Calculated properties

r²SCAN ΔSCF on r²SCAN+rVV10 geometries gives a surface Cu atom (bonded to 9 Cu, and to C of the adsorbate; 0.1 Å above the adsorbate-free surface's top heavy atom; one of 3 alike) beside reacted Fe(CO)5 (split into C4FeO4 (on Cu) and CO (on Cu)) on bare Cu(111) surface (coverage 1.14 × 10¹⁴ cm⁻²) (remark: its lab check passed, but had no case like this; other products may be lower) a core-level Cu 2p3/2 binding energy (from the Fermi level, calibrated to one measured line) of 933.01 eV, a core-level Cu 2p3/2 binding-energy shift (relative to the substrate's own line) of 0.21 eV, an initial-state part of the Cu 2p3/2 shift (relative to the substrate's own line) of 0.29 eV and a final-state (screening) part of the Cu 2p3/2 shift (relative to the substrate's own line) of -0.08 eV.